{"compound": "OH-terminated amorphous Al2O3 (7.2 OH nm⁻²)", "system": "reaction O-H* + Mo(MeCp)(CO)2(NO) → O-Mo(CO)2(NO)* + MeCpH (Mo(MeCp)(CO)2(NO) = dicarbonyl(methylcyclopentadienyl)(nitrosyl)molybdenum) at a full inhibitor layer of (dimethylamino)trimethylsilane (bound by SiMe3(NMe2) + H* → SiC3H9* + C2H7N; 2.7 per nm²), less one molecule per cell,, 1.11 nm² cell", "method": "ωB97M-V//r2SCAN+rVV10", "remark": "not checked against measurements; an unconfirmed saddle; one patch of a glass that a learned potential made; the slab has a lower form", "transition-state energy (relative to the separated reactants) [eV]": 1.08, "activation barrier (from the adsorbed state) [eV]": 2.15, "shift of the transition-state energy by the inhibitor (inhibited less uninhibited surface, each at its best site) [eV]": 0.46}
{"compound": "OH-terminated amorphous HfO2 (6.7 OH nm⁻²)", "system": "reaction Hf(NMe2)4 → HfC8H24N4(H)* (in which the surface's O-H bond parts, with what it took from the surface in brackets; Hf(NMe2)4 = tetrakis(dimethylamido)hafnium) at a full inhibitor layer of methanethiol (bound by MeSH + OH* → CH3S* + H2O; 3.3 per nm²), 1.19 nm² cell", "method": "r2SCAN+rVV10", "remark": "not checked against measurements; from a constrained structure, not a true saddle; one patch of a glass that a learned potential made", "transition-state energy (relative to the separated reactants) [eV]": -1.29, "shift of the transition-state energy by the inhibitor (inhibited less uninhibited surface, each at its best site) [eV]": 1.16}
{"compound": "amorphous Si3N4 with 4.3 NH2 and 4.3 NH per nm²", "system": "reaction N-H* + MoCl5 → N-MoCl4* + HCl at a full inhibitor layer of acetic acid (bound by AcOH + NH2* → C2H3O2* + NH3; 4.3 per nm²), 1.16 nm² cell", "method": "r2SCAN+rVV10", "remark": "not checked against measurements; a higher saddle may lie on the way; from a constrained structure, not a true saddle; its edge-sharing tetrahedra may be unusually reactive; one patch of a glass that a learned potential made; the slab has a lower form", "transition-state energy (relative to the separated reactants) [eV]": -0.48, "activation barrier (from the adsorbed state) [eV]": 0.38, "shift of the transition-state energy by the inhibitor (inhibited less uninhibited surface, each at its best site) [eV]": 0.51}
{"compound": "bare TiN(100)", "system": "reaction HfCl4 → HfCl3* + Cl* at a full inhibitor layer of pyridine (bound by pyridine → C5H4N* + ½ H2; 4.5 per nm²), less one molecule per cell,, 1.78 nm² cell", "method": "r2SCAN+rVV10", "remark": "not checked against measurements; an unconfirmed saddle; other bonds change too", "transition-state energy (relative to the separated reactants) [eV]": -0.27, "activation barrier (from the adsorbed state) [eV]": 0.93, "shift of the transition-state energy by the inhibitor (inhibited less uninhibited surface, each at its best site) [eV]": 1.78}
{"compound": "clean W(110)", "system": "reaction HfCp(NMe2)3 → C11H22HfN3* + H* (by C-H scission; HfCp(NMe2)3 = (cyclopentadienyl)tris(dimethylamido)hafnium) at a full inhibitor layer of butyl(dimethylamino)dimethylsilane (bound by SiMe2(nBu)(NMe2) → SiC8H20N* + ½ H2; 2.0 per nm²), less one molecule per cell,, 1.48 nm² cell", "method": "r2SCAN+rVV10", "remark": "not checked against measurements; the top may be a constrained point on the way into the layer", "transition-state energy (relative to the separated reactants) [eV]": -0.65, "shift of the transition-state energy by the inhibitor (inhibited less uninhibited surface, each at its best site) [eV]": 2.56}
{"compound": "bare Mo(110)", "system": "reaction GaMe3 → GaMe2* + Me* (GaMe3 = trimethylgallium) at a full inhibitor layer of butanethiol (bound by BuSH → C4H9S* + ½ H2; 5.9 per nm²), 1.54 nm² cell", "method": "r2SCAN+rVV10", "remark": "not checked against measurements; a higher saddle may lie on the way; the inhibitors move aside, over an unknown barrier; the top may be a constrained point on the way into the layer", "transition-state energy (relative to the separated reactants) [eV]": 1.90}
{"compound": "amorphous SiO2 with 4.1 OH per nm²", "system": "reaction W(CO)6 → W(CO)5* + CO at a full inhibitor layer of (dimethylamino)trimethylsilane (bound by SiMe3(NMe2) + H* → SiC3H9* + C2H7N; 2.8 per nm²), 1.45 nm² cell", "method": "ωB97M-V//r2SCAN+rVV10", "remark": "not checked against measurements; an unconfirmed saddle; one patch of a glass that a learned potential made; the slab has a lower form", "transition-state energy (relative to the separated reactants) [eV]": 1.31, "activation barrier (from the adsorbed state) [eV]": 1.92, "shift of the transition-state energy by the inhibitor (inhibited less uninhibited surface, each at its best site) [eV]": 0.90}
{"compound": "PSG with a 1:8 P:Si atomic ratio (modeled as Si32P4O74)", "system": "reaction P-O + NH3 → P-NH2 + H-O of one molecule with one P-O bond, at one 1.55 Å bond picked as typical, with the attacked P bonded to 4 O, and the leaving O to 1 P and 1 Si at an angle of 147° to the bond", "method": "r2SCAN+rVV10", "remark": "barely checked against measurements; the glass is a bond-switching model; probably about 0.2 eV too low, to judge by coupled cluster on molecules", "transition-state energy (relative to the free gas and the empty glass) [eV]": 1.52, "activation barrier (from the molecule's lowest state beside the bond) [eV]": 1.91}
{"compound": "clean Ru(0001)", "system": "reaction Ru(dmpd)2 → C14H21Ru* + H* (by C-H scission; Ru(dmpd)2 = bis(2,4-dimethylpentadienyl)ruthenium) at a full inhibitor layer of aniline (bound by aniline → C6H6N* + ½ H2; 1.9 per nm²), less one molecule per cell,, 1.57 nm² cell", "method": "optB88-vdW//r2SCAN+rVV10", "remark": "not checked against measurements", "transition-state energy (relative to the separated reactants) [eV]": -1.73, "activation barrier (from the adsorbed state) [eV]": 0.09, "shift of the transition-state energy by the inhibitor (inhibited less uninhibited surface, each at its best site) [eV]": 0.88, "reaction energy (from the separated reactants to the adsorbed products) [eV]": -2.46}
{"compound": "bare Cu(111)", "system": "reaction Ru(tmm)(CO)3 → Ru(tmm)(CO)2* + CO* (Ru(tmm)(CO)3 = tricarbonyl(trimethylenemethane)ruthenium) at a full inhibitor layer of ethanol (bound by EtOH → C2H5O* + ½ H2; 4.7 per nm²), 1.48 nm² cell", "method": "r2SCAN+rVV10", "remark": "not checked against measurements; the inhibitors move aside, over an unknown barrier; the top may be a constrained point on the way into the layer", "transition-state energy (relative to the separated reactants) [eV]": 0.68, "activation barrier (from the adsorbed state) [eV]": 1.08, "shift of the transition-state energy by the inhibitor (inhibited less uninhibited surface, each at its best site) [eV]": 1.44}
{"compound": "hydrogenated amorphous silicon carbide (SiC:H) with 42% H (modelled as Si40C44H60)", "system": "reaction Si-C + H2 → Si-H + H-C of one molecule with one Si-C bond, at one 1.88 Å bond picked as typical, with the attacked Si bonded to 4 C, and the leaving C to 2 H and 2 Si at angles of 107°, 108° and 111° to the bond", "method": "r2SCAN on r2SCAN+rVV10 geometries", "remark": "barely checked against measurements; the glass is a bond-switching model; other bonds change too; probably about 0.2 eV too low, to judge by coupled cluster on molecules", "transition-state energy (relative to the free gas and the empty glass) [eV]": 2.84, "activation barrier (from the molecule's lowest state beside the bond) [eV]": 2.84}
{"compound": "hydroxylated monoclinic ZrO2(-111), with 4.5 bridging OH per nm²", "system": "reaction [C5H7O2]* + MoO2Cl2 → Cl* + [C5H7O2]MoO2Cl* at a full inhibitor layer of acetylacetone (enol) (bound by Hacac + OH* → C5H7O2* + H2O; 3.0 per nm²), 1.33 nm² cell", "method": "optB88-vdW//r2SCAN+rVV10", "remark": "not checked against measurements; an unconfirmed saddle", "transition-state energy (relative to the separated reactants) [eV]": 0.23, "activation barrier (from the adsorbed state) [eV]": 0.96}